{"compound": "RhAl", "space_group": "Pm-3m", "system": "randomly placed Ru atoms on Rh sites, 11.8 per 100 lattice sites, or 24% of the Rh sites", "method": "r2SCAN on PBEsol geometries", "density of states at the Fermi level [states/(eV atom)]": 0.16}
{"compound": "AsBr⁺ → Br⁺ + As (gas phase)", "method": "ωB97M-V//ωB97X-D3(BJ)", "remark": "not checked against measurements", "dissociation energy at 0 K [eV]": 5.58}
{"compound": "amorphous In-Ga-Zn oxide (In:Ga:Zn = 1:3:2)", "system": "Zn atom (bonded to 4 O; 3.98 Å from the defect) at interstitial H (charge -1; as H on metal; nearest metals Ga at 1.5 Å, Zn at 2.6 Å, Ga at 3.0 Å, Ga at 3.0 Å and Ga at 3.1 Å)", "method": "r²SCAN", "remark": "not checked against measurements; a learned potential made the glass; usually not the lowest form at this charge; without the cell's charged background, about 0.2 eV higher per unit of positive charge; with the core hole its sign may differ", "initial-state Zn 1s binding energy relative to the average for zinc in the defect-free film [eV]": -0.30, "Zn 1s binding energy shift in the initial-state approximation, relative to the same atom without the defect [eV]": -0.07}
{"compound": "ZnSe", "system": "point defect B(Se), in the growth that favours it most, with chemical potentials relative to the elements of 0 eV for B and -1.7 eV for Se", "method": "r2SCAN with HSE06 band edges", "remark": "an unsure finite-size correction; not checked against measurements", "defect formation energy of the -3 charge state for E_F at the valence band edge [eV]": 9.92}
{"compound": "monoclinic HfO2", "space_group": "P21/c", "system": "Na on Hf's site, net spin 1 μB at charge 0 and 0 μB at charge -1, in a metastable form at charge -1", "method": "DD-r2SCAN", "offset ΔQ of the potential energy curve minima for charge states 0 and -1 [amu^½ Å]": 5.18, "largest atom displacement on changing charge state, 0/-1 [angstrom]": 0.73}
{"compound": "acetylacetone (enol) adsorbed on α-cristobalite SiO2(101) with 2.4 OSiMe3 and 2.4 OH per nm²", "system": "coverage 0.61 per nm², reacted: C6H11O2 (with CH3 from the surface, on Si), 1 O-H bond opened and 1 O-H bond formed", "method": "HSE06-D3//r2SCAN+rVV10", "remark": "not checked against measurements; one of several forms of this termination; other products may be lower", "energy change on reactive adsorption of the gas-phase molecule (negative if exothermic) [eV]": -1.36}
{"compound": "wurtzite GaN with Sb on 33.3% of the cation sites", "system": "stress-free, one quasi-random Ga32Sb16N48 cell", "method": "HSE06", "remark": "not checked against measurements", "lattice parameter a [angstrom]": 3.294, "lattice parameter c [angstrom]": 5.634}
{"compound": "Ni", "system": "point defect Ag(Ni)", "method": "RPBE", "remark": "this method missed its lab check", "trace of the relaxation volume tensor [Å³]": 7.2, "formation energy sensitivity to equibiaxial tensile strain in the (111) plane, ∂E_form/∂ε [meV/%]": -115, "dE_f/dε (uniaxial stress ∥ [100], tensile ε > 0) [meV/%]": -23}
{"compound": "isolated Zr⁰–Hg⁰ atom pair", "system": "lowest electronic state found", "method": "scalar-relativistic r2SCAN", "energy spacing of the two most stable electronic configurations identified at an interatomic distance of 1.5 Å [eV]": 0.30, "energy spacing of the two most stable electronic configurations identified at an interatomic distance of 1.6 Å [eV]": 0.41, "energy spacing of the two most stable electronic configurations identified at an interatomic distance of 1.8 Å [eV]": 0.46, "energy spacing of the two most stable electronic configurations identified at an interatomic distance of 2 Å [eV]": 0.52, "energy spacing of the two most stable electronic configurations identified at an interatomic distance of 2.2 Å [eV]": 0.58, "energy spacing of the two most stable electronic configurations identified at an interatomic distance of 2.4 Å [eV]": 0.41}
{"compound": "wz-AlN with a cation-site Sc concentration of 8.33%", "system": "(0001) film at -3% biaxial strain, one quasi-random Al44Sc4N48 cell, uniform polarization reversal through the layered hexagonal structure", "method": "r2SCAN+rVV10", "transition-state cell volume normalized per cation site [Å³]": 18.50, "saddle-point c/a ratio": 1.510, "calculated VBM–CBM gap (at the transition state) [eV]": 3.18}
{"compound": "bare CoSi2(111), ending in a Si-Co-Si trilayer", "system": "Co atom (in C2CoNO3; bonded to N and 2 C, and to Si and Co of the surface) of reacted Co(CO)3(NO) (split into C2CoNO3 (on Co and Si) and CO (on Co)), coverage 0.91 per nm²", "method": "PBEsol ΔSCF on r2SCAN+rVV10 geometries", "remark": "not checked against measurements; other products may be lower; less sure for a transition metal in a compound", "Co 2p3/2 CLS after adding the surface's pre-adsorption work function (ref. Co bonded to N and 3 C in Co(CO)3(NO) gas) [eV]": -2.55}
{"compound": "aqueous cleavage of the Si-Si bond of Si(OH)3-SiH2BH3⁻ (a cluster model of boron-doped silicon) by F⁻", "system": "3 further explicit waters, etchant at 1 mol/L, associative path", "method": "ωB97M-V/C-PCM//B3LYP-D4", "remark": "this method missed its lab check; the change with temperature is unreliable; continuum solvation is poor at so high a charge", "per-bond log10 TST rate (rate in s⁻¹) for 1 M etchant at T = 80 °C": -4.8}
{"compound": "the reaction SiBr2Cl* → SiBrCl* + Br* on Si-terminated C49-TiSi2(021) (axes a < c < b)", "method": "optB88-vdW//rev-vdW-DF2", "remark": "the same calculation in rev-vdW-DF2 missed its lab check", "activation barrier relative to the adsorbed reactant [eV]": 0.47}
{"compound": "clean Pt(111)", "system": "MoO2Br2 adsorbed, 1.07 nm² cell", "method": "transition-state theory on r2SCAN+rVV10", "remark": "its electronic state is in doubt; the adsorbed molecule has a nearly broken bond", "molecular desorption activation energy from the local Arrhenius slope at 250 °C [eV]": 2.01, "log10 of the desorption prefactor of the molecularly adsorbed species in s⁻¹ at 250 °C": 17.6, "log10 of the rate coefficient for molecular desorption in s⁻¹ at 150 °C": -6.4, "log10 of the rate coefficient for molecular desorption in s⁻¹ at 250 °C": -1.8, "log10 of the rate coefficient for molecular desorption in s⁻¹ at 350 °C": 1.3, "log10 of the rate coefficient for molecular desorption in s⁻¹ at 450 °C": 3.5}
{"compound": "clean Mo(110)", "system": "reaction MoO2Cl2 → MoOCl2* + O* at a full inhibitor layer of butylamine (bound by BuNH2 → C4H10N* + ½ H2; 5.9 per nm²), less one molecule per cell,, 1.54 nm² cell, gas at 10 Pa", "method": "transition-state theory on rev-vdW-DF2//r2SCAN+rVV10", "remark": "not checked against measurements; from a constrained structure, not a true saddle; other bonds change too; the adsorbed precursor is ionized, so this holds only at about one per cell; the top may be a constrained point on the way into the layer; with estimated vibrations", "log10(r_net / s⁻¹) per site at 250 °C, competing reactions neglected": 3.0, "log10(r_net / s⁻¹) per site at 400 °C, competing reactions neglected": 2.2, "log10(r_net / s⁻¹) per site at 550 °C, competing reactions neglected": 1.8}
{"compound": "gaseous Rh(hfac)", "system": "name: (hexafluoroacetylacetonato)rhodium", "method": "ωB97M-V//ωB97X-D3(BJ)", "remark": "a ground state's spin is unsure", "multiplicity of the electronic ground state": 3}
{"compound": "gas-phase reaction ZnMe(NEtMe) → Zn(NEtMe) + Me", "method": "a collision-limit estimate on CCSD(T)//PBE0-D3(BJ)", "remark": "not checked against measurements", "upper limit of log10 k∞ (k∞ in s⁻¹) at 200 °C": -18.1, "upper limit of log10 k∞ (k∞ in s⁻¹) at 300 °C": -11.7, "upper limit of log10 k∞ (k∞ in s⁻¹) at 400 °C": -7.3}
{"compound": "a 2-atom Co cluster on TiN(111), with a full layer of NH in the places of the next N", "system": "lowest flat-lying form", "method": "r2SCAN+rVV10", "remark": "an idealized termination", "closest Co···Co contact within the cluster [angstrom]": 2.73, "closest contact with a surface N atom [angstrom]": 1.86, "net Bader charge of the cluster [e]": 1.25, "net spin magnetization of the cluster by Hirshfeld partitioning [Bohr magnetons]": 0.0, "energy to detach the cluster from the support with its shape held frozen (positive if bound) [eV]": 4.72}
{"compound": "clean Ru(0001)", "system": "tetrakis(dimethylamido)titanium adsorbed on a full inhibitor layer of aniline (bound by aniline → C6H6N* + ½ H2; 1.9 per nm²), less one molecule per cell,, 1.57 nm² cell, gas at 10 Pa", "method": "transition-state theory on rev-vdW-DF2//r2SCAN+rVV10", "remark": "not checked against measurements; with estimated vibrations", "log₁₀ of the equilibrium fractional surface coverage of the undissociated molecule at 250 °C, reactions excluded": 0.0}
{"compound": "Mo2RuB2", "space_group": "Pnnm", "system": "r2SCAN structure, axes c < a < b", "method": "PBEsol", "ballistic conductance per unit area across the (001) plane [×10¹⁵ S/m²]": 0.742, "ballistic conductance per unit area across the (100) plane [×10¹⁵ S/m²]": 0.444, "ballistic conductance per unit area across the (010) plane [×10¹⁵ S/m²]": 0.609, "ballistic conductance per unit area across the (110) plane [×10¹⁵ S/m²]": 0.527, "ballistic conductance per unit area across the (101) plane [×10¹⁵ S/m²]": 0.698, "ballistic conductance per unit area across the (011) plane [×10¹⁵ S/m²]": 0.730}
{"compound": "zinc blende SiGe", "space_group": "No. 216", "system": "point defect Si(i), an ordered alloy, charge -1, spin 1/2, about C1 symmetry", "method": "HSE06", "remark": "the state is in doubt; probably depends on the cell's size", "net unpaired spin on all germanium atoms combined [electrons]": 0.48, "net unpaired spin on all silicon atoms combined [electrons]": 0.52}
{"compound": "tetragonal (P4mm) BaTiO3(001) sandwiched between SrO-terminated SrRuO3(001) electrodes under short-circuit conditions", "system": "17 cation planes thick, ending in TiO2, cubic perovskite SrRuO3 strained to fit the film, abrupt single-domain model, with Hf in place of all the outermost cations at its top interface, polarized away from the top interface", "method": "TASK on r2SCAN+rVV10 geometries", "remark": "the same calculation in HSE06 missed its lab check", "electron injection barrier at the electrode from which the polarization points away [eV]": 1.25, "n-type SBH (polarization into the interface) [eV]": 0.46, "depth of the valence-band maximum below the electrode Fermi level (P away from the interface) [eV]": 1.36, "p-type Schottky barrier with polarisation pointing towards the interface [eV]": 2.14}
{"compound": "ScSi", "space_group": "No. 63", "system": "point defect Sc(i)", "method": "r2SCAN + dilute-defect thermodynamics", "remark": "not checked against measurements", "E_f,eff (low T, stoichiometric composition) [eV]": 5.80}
{"compound": "one Co atom on free-standing monolayer 1T-TiS2 with two S vacancies, one in each face and as close as they can be", "method": "rev-vdW-DF2 on r2SCAN+rVV10 geometries", "remark": "the same calculation in r2SCAN+rVV10 missed its lab check; includes a lasting relaxation of the sheet; the empty opening is metastable", "E_sheet + E_free atom − E_sheet+atom at the most stable site [eV]": 4.80, "saddle-point energy for passing through, measured from the free-atom limit [eV]": -3.16, "ΔE at the most stable site, relative to an adatom on the defect-free sheet [eV]": -0.34, "saddle-point energy for permeation through the sheet, relative to an adatom on the pristine sheet [eV]": 1.30}